Task: estimate the ωB97M-V//ωB97X-D3(BJ) result for the gas-phase dissociation NbBr4⁺ → NbBr3⁺ + Br (remark: not checked against measurements).
Answer: dissociation energy at 0 K 3.55 eV

Q: What does ωB97M-V//ωB97X-D3(BJ) give for the fragmentation of gaseous TiF2Cl2⁺ to TiF2Cl⁺ and a neutral Cl atom (remark: not checked against measurements)?
A: The dissociation energy at 0 K is 1.57 eV.